DFT results

crystal; symmetry; case; method; remark; result
the reaction NH3* + O* → NH2* + OH* on Al-terminated γ-TiAl(110); -; -; harmonic transition-state theory on RPBE//rev-vdW-DF2; "the surface itself rearranges; a lower minimum lies just before the saddle"; "log10 of the forward rate constant in s⁻¹ (200 °C, per site at unit coverages) -1.2; log10 of the forward rate constant in s⁻¹ (300 °C, per site at unit coverages) 1.1; log10 of the forward rate constant in s⁻¹ (400 °C, per site at unit coverages) 2.7"
the gas-phase reaction GeH4 + NH3 → GeH3(NH2) + H2; -; -; ωB97M-V//PBE0-D3(BJ); not checked against measurements; "reaction enthalpy at 298 K 20.3 kJ/mol; Gibbs energy of reaction at 298 K and 1 bar 21 kJ/mol; Gibbs energy of reaction at 500 K and 1 bar 21 kJ/mol; Gibbs energy of reaction at 700 K and 1 bar 20 kJ/mol"
Si vacancy close to the interface of a Si0.75Ge0.25 epilayer pseudomorphically strained to Si(001); -; site with 4 bonded Si neighbours, 2.0 Å into Si from interface 1; DFT-HSE06; "one site in one model; a nearby site is lower; a lower state of another sort isn't counted; this method missed its lab check; includes rebonding"; "vertical level above valence band of Si0.75Ge0.25 (charge -1 to -2) 0.97 eV; relaxation energy after the vertical transition (charge -1 to -2) 0.36 eV; vertical level above valence band of Si0.75Ge0.25 (charge -2 to -1) 0.45 eV; relaxation energy after the vertical transition (charge -2 to -1) 0.16 eV; mass-weighted displacement ΔQ between the charge states (-1/-2) 6.9 amu^½ Å"
ferroelectric orthorhombic HfO2; -; vacancy–H complex (V(O)–H(i)), global-minimum configuration found for each charge state; DFT-HSE06; not checked against measurements; "lowest principal value of the elastic dipole (positive if it expands the crystal) (charge -1, Fermi level at the valence band top) -1.0 eV; middle principal value of the elastic dipole (positive if it expands the crystal) (charge -1, Fermi level at the valence band top) 1.8 eV; highest principal value of the elastic dipole (positive if it expands the crystal) (charge -1, Fermi level at the valence band top) 3.8 eV"
gas-phase dissociative ionization e⁻ + LaCl3(NCMe) → LaCl2(NCMe)⁺ + Cl + 2 e⁻; -; NCMe: acetonitrile; r2SCAN-D4//ωB97X-D3(BJ); not checked against measurements; thermochemical threshold energy at 0 K 10.37 eV
gas-phase reaction MoH2F⁻ → MoH2 + F⁻; -; -; ωB97M-V//ωB97X-D3(BJ); not checked against measurements; dissociation energy at 0 K 3.31 eV
a parallel bilayer of MoS2 sliding from AbA BcB to AbA CaC stacking; -; under a vertical pressure of 2 GPa, sites lettered from the bottom, anions in capitals; rev-vdW-DF2; "not checked against measurements; sensitive to the choice of valence shells"; "energy of a shear domain wall (Frenkel-Kontorova model) 1.263 eV/nm; energy of a tensile domain wall (Frenkel-Kontorova model) 2.041 eV/nm; width of a tensile domain wall (Frenkel-Kontorova model) 4.69 nm"
the reaction Ru(CH2CHCHCH2)(PhEt)(g) + 16 CH3CH2OH(g) → Ru(s) + 16 CH3CHO(g) + 12 CH4(g); -; PhEt: ethylbenzene; CCSD(T) with measured sublimation enthalpies; -; reaction enthalpy at 298 K 0.37 eV
Fd-3m Ge_(1−x)P_x with x = 1.56% (6.8×10²⁰ substitutional P atoms per cm³); -; periodic arrangement of neutral dopant atoms, cell size and shape as in the undoped r2SCAN bulk; DFT-r2SCAN; rough, as the carriers share unlike valleys; "mean linear lattice strain if the cell were freed 0.061 %; linear lattice strain per dopant density 0.89 Å³"
gas-phase reaction Ta(NtBu)(OtBu)3 → Ta(NtBu)(OtBu)2 + OtBu; -; -; ωB97M(2)//PBE0-D3(BJ); not checked against measurements; bond dissociation enthalpy at 298 K 492.9 kJ/mol
gas-phase reaction CrCp2 + NH3 → CrCp(NH2) + CpH; -; -; CCSD(T)//PBE0-D3(BJ); "not checked against measurements; a ground state's spin is unsure; the program warned about an electronic state; the products need a change of spin; the barrier from the reactants' complex may be much higher"; activation enthalpy at 298 K (one step, from separated reactants) 119.4 kJ/mol
an isolated pair of neutral Ne and Ta atoms; -; lowest electronic state found, head-on collision, by centre-of-mass energy; scalar-relativistic MP2; "not checked against measurements; lacks spin-orbit coupling, which matters here"; "distance of closest approach (at 1 eV) 2.047 Å; distance of closest approach (at 3 eV) 1.753 Å; distance of closest approach (at 10 eV) 1.466 Å; distance of closest approach (at 30 eV) 1.213 Å; distance of closest approach (at 100 eV) 0.937 Å; distance of closest approach (at 300 eV) 0.714 Å"
InGaZnO4; P2/m; N on O's site, Ga and Zn ordered in rows, charge +1, spin 1, on the O site with 2 Ga and 2 Zn at a mean 1.99 Å, about Cs symmetry, nucleus: Ga with 4 O at 1.84 to 1.88 Å, 2.67 Å from the atom with the most spin; DD-PBE0 on HSE06 geometries; this charge is never the stable one; "quadrupole coupling eQVzz/h of ⁶⁹Ga -8.17 MHz; net spin on the atom (in its Voronoi cell) -0.001 electrons"
reaction Ir(MeCp)(cod)(g) + 75/2 O3(g) → Ir(s) + 14 CO2(g) + 75/2 O2(g) + 19/2 H2O(g); -; cod: 1,5-cyclooctadiene; ωB97M(2) with measured sublimation enthalpies; the same calculation in ωB97M-V missed its lab check; reaction enthalpy at 298 K -149.95 eV
formation of CH3C(O)CHC(CH2)O* and H* from acac* on the Pt(111) slab; -; acac: acetylacetonate; optB88-vdW//rev-vdW-DF2; not checked against measurements; reaction energy (each species adsorbed separately) -0.17 eV
orthorhombic Si2Ti; No. 63; Ni substituting for Si, Si site, Wyckoff 4c, nearest neighbor Si, dNN = 2.51 Å; LAK + defect scattering theory; not checked against measurements; residual resistivity in the dilute limit (averaged over directions) 47.1 μΩ cm per at.%
gas-phase reaction SO2Cl2 → SO2Cl + Cl; -; -; PBE0-D3(BJ); -; "S-Cl distance to the leaving ligand in the reactant 2.013 Å; total Wiberg-Mayer bond order to the leaving ligand 0.70; relaxed force constant of the bond that breaks 253 N/m; Bader charge on the leaving ligand in the reactant -0.20 e; electronic dissociation energy to unrelaxed fragments 263 kJ/mol"
atomic Cl adsorbed on Ni/Si-terminated NiSi(111) precovered with 2.6 Si per nm²; -; 1.16 nm² cell; rev-vdW-DF2; -; "net Bader charge on the adsorbate -0.73 e; work function change on adsorption 0.19 eV; highest harmonic wavenumber of the adsorbate 317 cm-1"
subsurface interstitial H under the Si-terminated CoSi2(111) surface; -; 2.0 H atoms/nm², most stable site 2.58 to 5.16 Å deep; BEEF-vdW on rescaled rev-vdW-DF2 geometries; "the same calculation in rev-vdW-DF2 missed its lab check on pure metals; the thin clean slab is slightly more stable with its upper planes slid"; "absorption energy (H taken from gaseous ½ H2, negative if exothermic) 1.05 eV; energy relative to H on the surface 1.26 eV"
(001)-(2×1) surface of Si, clean away from the reaction site; -; "reaction CH2CH(CH3)2* → H* + CH2C(CH3)2(g) (β-hydride elimination; the group's β H atom goes to a surface Si atom that is two bonds from its site) at the two atoms of one dimer (Si-CH2CH(CH3)2 and Si-H), slab model with a 2.36 nm² lateral cell"; transition-state theory on HSE06-D3(BJ)//r2SCAN+rVV10; "not checked against measurements; a state with two lone dangling bonds may have a lower, spin-polarized form; the products lie above the transition state"; "log10 of the rate constant of crossing the barrier in s⁻¹ (400 °C) 3.2; log10 of the rate constant of crossing the barrier in s⁻¹ (600 °C) 5.6; log10 of the rate constant of crossing the barrier in s⁻¹ (800 °C) 7.1; log10 of the rate constant of crossing the barrier in s⁻¹ (1000 °C) 8.1"
SiO2 on the polar faces of 4H-SiC (model 3); -; "added F atom (bonded to 1 C at 1.43 Å; 0.7 Å into the amorphous SiO2 from the interface at the C face (000-1) of 4H-SiC) at a C dangling bond (backed by three Si) with added F (charge 0; at the interface at the C face (000-1) of 4H-SiC) in a stack"; HSE06 ΔSCF; "atoms' shifts narrowly missed their lab check; one small model of the interface"; core-level F 1s binding energy (from the valence band maximum of 4H-SiC, calibrated to one measured line) 684.02 eV
TaSi2; P6222; Mo on Si's site, rich limits set by the pure elements or spontaneous vacancies, ignoring other compounds; PBEsol on r2SCAN geometries; not checked against measurements; "solution energy (Ta-rich, Mo from bulk Mo) 1.59 eV; solution energy (Si-rich, Mo from bulk Mo) 2.46 eV"
h-BN; -; Ru substituting for B; G₀W₀@r2SCAN + r2SCAN+rVV10 relaxation energies; "less sure for a partly filled d or f shell; the host's gap may be too narrow; not converged with the cell's size; not checked against measurements"; "transition level above valence band (+1/0) 2.19 eV; transition level above valence band (0/-1) 3.76 eV; transition level above valence band (-1/-2) 5.61 eV"
clean Mo(110); -; "reaction NMe2* → NMe* + CH3* (ligand's decomposition on a metal; following HNMe2 → NMe2* + H), slab model with a 1.12 nm² lateral cell"; transition-state theory on r2SCAN+rVV10; -; "log10 of the rate constant of crossing the barrier in s⁻¹ (100 °C) -4.0; log10 of the rate constant of crossing the barrier in s⁻¹ (200 °C) -0.4; log10 of the rate constant of crossing the barrier in s⁻¹ (300 °C) 2.0; log10 of the rate constant of crossing the barrier in s⁻¹ (400 °C) 3.7"
a-Si2N2O surface with 1.7 NH2 nm⁻², 3.4 OH nm⁻² and 3.4 NH nm⁻²; -; reaction O-H* + HfCp(NMe2)3 → O-Hf(C5H5)(NMe2)2* + HNMe2 (HfCp(NMe2)3 = (cyclopentadienyl)tris(dimethylamido)hafnium), 1.18 nm² surface unit cell, gas-phase pressure of 10 Pa; transition-state theory on optB88-vdW//r2SCAN+rVV10; "r2SCAN+rVV10 missed its lab check on sticking probabilities; its edge-sharing tetrahedra may be unusually reactive; one patch of a glass that a learned potential made; the slab has a lower form"; "log10 of the net rate per site in s⁻¹, ignoring competing reactions (150 °C) 4.1; log10 of the net rate per site in s⁻¹, ignoring competing reactions (250 °C) 4.1; log10 of the net rate per site in s⁻¹, ignoring competing reactions (350 °C) 4.0; log10 of the net rate per site in s⁻¹, ignoring competing reactions (450 °C) 3.8"
ring fragment cyclo[CH(SiH2)CHCHCHCH] adsorbed on the Si-terminated Mo5Si3(110) facet; -; -; r2SCAN+rVV10//rev-vdW-DF2; the same calculation in rev-vdW-DF2 missed its lab check; formation energy (against SiH4(g), CH4(g) and H2(g)) 4.54 eV
hexagonal layered GaN with the atomic layers fixed flat; -; epitaxially strained to the (0001) plane of the wurtzite phase at +3% biaxial strain; r2SCAN+rVV10; not checked against measurements; "lattice constant a 3.272 Å; lattice constant c 4.775 Å"
amorphous In-Zn oxide (In:Zn = 1:1); -; "Zn atom (bonded to 4 O; 2.47 Å from the defect) at interstitial H (charge +1; as a hydroxyl; nearest metals Zn at 2.3 Å, Zn at 2.5 Å, In at 2.6 Å, Zn at 2.9 Å and In at 2.9 Å)"; DFT-r2SCAN; "not checked against measurements; a learned potential made the glass; without the cell's charged background, about 0.2 eV higher per unit of positive charge; with the core hole its sign may differ"; "initial-state Zn 1s binding-energy shift (relative to its element's mean in the defect-free film) 0.00 eV; initial-state Zn 1s binding-energy shift (relative to the same atom without the defect) 0.20 eV"
GaAl7N8; Cm; Ru on Ga's site, an ordered alloy; r2SCAN with HSE06 band edges; "less sure for a partly filled d or f shell; the host's gap may be too narrow"; "transition level above valence band (-1/-2) 4.30 eV; transition level below conduction band (-1/-2) 0.92 eV"
tetragonal O3SrTi; No. 140; Al substituting for Ti, charge +1, spin 1, about C1 symmetry, nucleus: O with 2 Ti at 1.90 to 2.04 Å and 2 Sr at 2.67 to 2.72 Å, 2.72 Å from the atom with the most spin, mean of 2 alike; DFT-HSE06; some of the distortion may be the host's own; "isotropic ¹⁷O hyperfine coupling a -3.99 MHz; axial ¹⁷O hyperfine coupling b (A∥ = a + 2b) -4.65 MHz; quadrupole coupling eQVzz/h of ¹⁷O -1.49 MHz; field-gradient asymmetry η 0.77; net spin on the atom (in its Voronoi cell) 0.053 electrons; net s spin on the atom (in its PAW sphere) 0.001 electrons"
elementary step CCHCCHCO* + * → CHCCHC* + CO* on Co(0001); -; -; optB88-vdW//rev-vdW-DF2; not checked against measurements; reaction energy (each species adsorbed separately) -0.59 eV
AsH3 adsorbed on hydroxylated rutile SnO2(110), with 4.7 terminal OH and 4.7 bridging OH per nm²; -; coverage 0.78 per nm², reacted: split into AsH2 (on O) and H (on O), 1 As-H bond opened; r2SCAN+rVV10; "not checked against measurements; electrons probably enter the slab's conduction band, so it's sensitive to the cell and method; depends on the slab's thickness; other products may be lower"; reactive adsorption energy from the gas (negative if exothermic) 0.68 eV